Calculated properties

Task: estimate the hybrid DFT (HSE06) result for La substituting for Al near the a-Al$_2$O$_3$/a-InGa$_3$Zn$_2$O$_8$ interface (at a depth of 0.4 Å in amorphous InGa$_3$Zn$_2$O$_8$ from interface 1, 5-fold coordinated by O) (remark: one site in one model; a metastable level; the glass itself may hold the carrier; not converged with the cell's size; includes rebonding).
Answer: vertical charge transition level above the VBM of amorphous InGa$_3$Zn$_2$O$_8$ (charge +1 → 0) 2.92 eV, structural relaxation energy after vertical charging, q = +1 to q = 0 2.11 eV and ΔQ (+1/0) 7.7 amu^½ Å